{"compound": "PdSO4", "space_group": "C2/c", "method": "r2SCAN", "specific heat at constant volume at 298 K [J/g·K]": 0.476}
{"compound": "Sr4Mn3O8Cl2", "space_group": "I4/mmm", "method": "r2SCAN+U+rVV10", "specific heat at constant volume at 298 K [J/g·K]": 0.493}
{"compound": "V2MgO6", "space_group": "C2/m", "method": "r2SCAN", "specific heat at constant volume at 298 K [J/g·K]": 0.724}
{"compound": "Mn2SiP4O14", "space_group": "C2/c", "method": "r2SCAN+U", "specific heat at constant volume at 298 K [J/g·K]": 0.680}